- CH2OH adsorbed on Ru(10-15) precovered with 2.4 Me-amd per nm², 1.69 nm² cell, Me-amd: N,N'-dimethylacetamidinate: optB88-vdW//rev-vdW-DF2 (remark: the same calculation in rev-vdW-DF2 missed its lab check on clean surfaces; the clean surface's cell may differ in width) change in E_ads with respect to the pristine surface (positive = less strongly bound) 0.46 eV